Crystal; Symmetry; Case; observed; Method; Remark; Result
ScIrAl; Cmcm, No. 63; -; -; r²SCAN; -; "electron-phonon resistivity at 300 K along the direction of highest conductivity 15.66 μΩ·cm; ratio of the resistivity along the least conductive direction to that along the most conductive 3.91; ρph(77 K) from Ziman's formula with r2SCAN 4.95 μΩ·cm; temperature coefficient of the phonon-limited resistivity at 300 K in r2SCAN 0.363 % per K; τ_Drude (300 K, r2SCAN) 8.0 fs; unscreened plasma frequency ωp from the r²SCAN functional 4.53 eV"
MoNOF7; Cm, No. 8; -; -; HSE; -; calculated minimum direct band gap 3.28 eV
LiAlS2; P-4m2; -; -; r²SCAN; -; ΔHf -1.46 eV/atom
Li5MgNbP4; P-42m; -; -; HSE; -; net magnetization 0.00 μ_B/atom
Li2BeGeS4; Pc, No. 7; -; -; HSE; -; "calculated minimum direct band gap 4.04 eV; calculated band gap including spin-orbit coupling 3.83 eV"
ZnSb2; P2_1/c, No. 14; temperature: 600, bands: hse06, carriers: electrons, doping: 19; -; strained cells' stresses (r2SCAN+rVV10); -; longitudinal elastic modulus (AMSET input) 79 GPa
Be10O7N2; R3m, No. 160; -; -; r²SCAN; -; bulk modulus 223 GPa
SnBiSb2; R3m, No. 160; -; -; r²SCAN; -; ΔHf 0.03 eV/atom
In4S5; P-3m1, No. 164; -; -; GGA-PBEsol; -; net magnetization 0.00 μ_B/atom
Y5RhAu9; I4, No. 79; -; -; r²SCAN; -; "theoretical density 12.46 g cm⁻³; decomposition energy ΔEd (compound minus competing phases) 29 meV/atom; cohesive energy 4.67 eV/atom; N(EF) 0.35 per eV per atom"
Hf2TeO6; P-31m, No. 162; (10-11)-oriented surface; -; r2SCAN+rVV10; perhaps lowered by a distortion; surface formation energy 0.69 J/m²
YHf3S6; C2/m; -; -; r2SCAN+rVV10, from the optical spectrum; -; Drude plasma frequency 4.36 eV
Be2TeS; I-42d, No. 122; -; -; r²SCAN; -; net magnetization 0.00 μ_B/atom
Tl2SnTe5; I4/mcm, No. 140; -; -; r2SCAN+rVV10; -; bulk modulus 27 GPa
Mo2Tc; P-3m1; (01-14) surface; -; r2SCAN+rVV10; -; surface formation energy 3.34 J/m²
MgCd2Te3; Cc, No. 9; -; -; ensemble Monte Carlo (on r2SCAN's valleys corrected by HSE06); -; drift velocity of electrons in an electric field of 100 kV/cm 0.63 10⁷ cm/s
Pd4Be7Si; P-3m1, No. 164; -; -; isotropic Eliashberg theory in PBEsol; -; superconducting critical temperature Tc from the isotropic Eliashberg equations 1.1 K
MnFeNi6; P4/mmm, No. 123; -; -; GGA-PBEsol; -; "mean spin polarisation of the phonon-limited current 86 %; maximum spin polarization of the phonon-limited current over all directions 88 %; magnitude of the average transport spin polarization (electron–phonon scattering only) 86 %; electron-phonon resistivity at 300 K along the direction of highest conductivity 5.91 μΩ·cm"
kesterite Ag2ZnSnTe4; -; (100)-oriented surface; -; r²SCAN; -; surface formation energy 0.41 J/m²
CaPd5; P6/mmm, No. 191; (30-31)-oriented surface; -; r²SCAN; -; surface formation energy 1.41 J/m²
Nb5PS4; P-6m2, No. 187; spin-orbit: if heavy; -; phonons alone in r2SCAN, at 300 K; -; "phonon-limited electrical resistivity at 300 K (r2SCAN, including any spin-orbit correction) 21.23 μΩ·cm; r2SCAN electron mean free path at 300 K, including any spin-orbit correction 5.3 nm"
Mg3Ti2AlB12; P6mm; -; -; r²SCAN; -; "theoretical density 3.34 g cm⁻³; decomposition energy ΔEd (compound minus competing phases) 3 meV/atom; cohesive energy 5.62 eV/atom; N(EF) 0.13 per eV per atom"
AgCuVO4; Pnma, No. 62; temperature: 300; -; Boltzmann equation in the hybrid HSE06; without scattering by spins; "HSE06-BTE ⟨κl⟩ at 300 K 1.54 W/mK; lowest principal lattice thermal conductivity (LTC) at 300 K from an HSE06 phonon BTE calculation 1.29 W/mK; max/min LTC anisotropy at 300 K (DFT-HSE06 + BTE) 1.31"
Sc3TiN3; Cm, No. 8; (31-1)-oriented surface; -; GGA-PBEsol; -; surface formation energy 1.46 J/m²
orthorhombic PtSi; Pnma, No. 62; -; density 12.4 g/cm³ (300 K); r²SCAN; -; "theoretical density 12.29 g cm⁻³; decomposition energy ΔEd (compound minus competing phases) -32 meV/atom; cohesive energy 5.86 eV/atom; N(EF) 0.22 per eV per atom"
Ru3RhSb9Te3; R3, No. 146; -; -; r²SCAN; -; "theoretical density 7.71 g cm⁻³; decomposition energy ΔEd (compound minus competing phases) 5 meV/atom; cohesive energy 3.72 eV/atom"
KBa2SiO4F; I4/mcm, No. 140; -; -; G0W0 with spin-orbit coupling; -; calculated energy band gap 7.09 eV
ScAsSe3; I4/m, No. 87; -; -; r2SCAN+rVV10; -; "theoretical density 4.05 g cm⁻³; cohesive energy 4.04 eV/atom"
LuNiO3; P2_1/c, No. 14; double counting: following, bands: r2scan, kelvin: 600, wavelength: 633; -; r2SCAN+DMFT at 600 K with no U on the anions; -; "reflectivity at 633 nm (DMFT) 23 %; optical absorption coefficient α at λ = 633 nm (DMFT) 18.4 per μm; DMFT absorption onset (α = 5 μm⁻¹) in the insulating state 0.6 eV; solar-weighted absorptance of the 200-nm-thick insulator film from dynamical mean-field theory 94 %"
NaZnAs; P4/nmm, No. 129; -; -; HSE; -; calculated energy band gap 1.15 eV
Hg2TaNbO6; P3, No. 143; -; -; HSE; -; V/N 18.3 Å3/atom
ScHfPt6; Fm-3m, No. 225; -; -; r²SCAN; -; V/N 15.9 Å3/atom